crystal, symmetry, theory, result
Ca2HfNbSb4, P2/m, HSE06 hybrid DFT, atomic volume 27 Å³ per atom
Be2Zn4S5Se, P3m1, GW (G0W0@r2SCAN), theoretical energy gap 3.4 eV